First-principles data

vdW-DF-cx run on cubic Cr1 V1 (#221) finished: density of states N(E) averaged over approximately EF ± 0.4 eV = 0.882 states/eV per atom
SevenNet-0 (machine-learned potential) run on orthorhombic boron nitride (BN) (#42), carbon-on-nitrogen substitution (C_N), under +0.75% of biaxial strain in the (010) plane, 1 in 12 (remark: doubtful: it includes the strain energy of another functional's geometry) finished: energy of substitution = 3.85 eV
PBE0@PBE run on tetragonal thallium monoselenide, (101) surface plane, 5.4 Å film finished: calculated bandgap energy = 2.19 eV [measured: bulk TlSe (tetragonal, I4/mcm): band gap 0.75 eV]
PET-OMat-S (machine-learned potential) run on monoclinic Cu6 Zn1 (#12) finished: G_Hill = 42.99 GPa, aggregate Young's modulus Y (VRH) = 116.5 GPa
PET-OMat-S (machine-learned potential) run on Bi2FeRuO6 (R3) finished: incompressibility = 104 GPa
LDA run on Ta2Te (P4/nmm) finished: calculated bandgap energy = 0.00 eV
PET-MAD-S 1.6+D3(BJ) (machine-learned potential) run on trigonal Al1 Ga2 P2 Sb1 (#156) finished: average volume per atom = 22.7 Å³/atom
rSCAN run on orthorhombic C3 Hf2 N2 Nb1 Zr2 (#44) (remark: doubtful: it includes the strain energy of another functional's geometry) finished: excess enthalpy over a mechanical mixture of Imm2 Hf4NbC3N2 and Imm2 Zr4NbC3N2 = 1.619 meV/atom
PBE+D3(BJ) run on epsilon-indium monoselenide (#187) finished: average volume per atom = 29.0 Å³/atom
GGA-PBE run on TaNbO5 (C2/m) (remark: doubtful: it includes the strain energy of another functional's geometry) finished: formation energy = -2.67 eV atom⁻¹
r²SCAN run on trigonal ordered Sn0.5Ge0.25Si0.25 (#156), neutral silicon antisite on the tin site (Si_Sn) (next to 3 Ge and 1 Si), 32-atom cell finished: average outward breathing displacement of the defect's nearest neighbours = -0.161 Å, displacement d_max of the most displaced host atom = 0.163 Å
GGA-PBEsol run on zhangpeishanite (BaFCl), (100) surface plane, 10.9 Å film finished: calculated bandgap energy = 4.99 eV